* lanthanum aluminum gallium oxide La2AlGaO6 [R-3]: DFT-r2SCAN absorption edge at α = 10 μm⁻¹ 5.369 eV, 589 nm reflectivity 13.11 %, index of refraction at 589 nm 2.135, Im(ñ) at 589 nm 0.000, index of refraction at 193 nm 2.544, Im(ñ) at 193 nm 0.982